When an O vacancy close to the o-Hf0.5Zr0.5O2(100)/a-Al2O3 heterointerface (5.1 Å into the amorphous Al2O3 from interface 1, total charge 0, reaction: the O vacancy + H2 → 2 H on its cations) is calculated with RPBE (remark: one path at one site in one model; may include a change elsewhere in the stack; not checked against measurements), the relative energy of the final state (zero: separated neutral site and H2 gas molecule) is -0.61 eV.